First-principles data

When a (001)-oriented film of Ba₃Pd₃Cu (thickness: approx. 15 Å, indexing: ordered cell, substitution: Au for outermost Pd) is calculated with DFT (PBEsol), the average nearest-neighbor distance is 2.858 Å, the thickness between the outermost atoms is 12.68 Å and the dNN between a substituted site and the rest of the film is 2.811 Å.
When the (100) Mg₂Au₂Ag surface [P4/mbm] (film 11.2 angstroms in thickness) is calculated with HSE06 hybrid DFT, the workfunction is 3.9 eV.
We ran r2SCAN meta-GGA on a substitutional Fe dopant in α-Sn (12.5% Fe doping) and found that its density of states N(E) averaged over approximately EF ± 0.4 eV is 0.432 states/eV per atom, its electron spin polarization in an energy window around EF is 3.10 %, its M_tot per cell is 3.551 μB and its maximum local spin moment is 3.299 μB.
When a Cd substitutional on In in Sc₆In₂O [Fm3̄m] (1/8 substitution) is calculated with r²SCAN+SOC, the density of states N(E) averaged over approximately EF ± 0.4 eV is 1.008 states/eV per atom.